Simulation summary

According to DFT-PBEsol, monoclinic Ag4NiO2F [C2/m, #12] has a largest atomic magnetic moment of 0.44 Bohr magnetons, a saturation magnetic polarisation Js of 0.00 T, a magnitude of the spin polarisation of the Fermi-level density of states of 0.0 % and an E(lowest non-FM order) − E(FM) of -5 meV per magnetic atom. At the DFT-PBE level, V3Fe9Al2Si2 [P4mm] shows a largest atomic magnetic moment of 2.70 Bohr magnetons, a saturation magnetic polarisation Js of 0.31 T, a magnitude of the spin polarisation of the Fermi-level density of states of 61 % and an E(lowest non-FM order) − E(FM) of 0.0 meV per magnetic atom.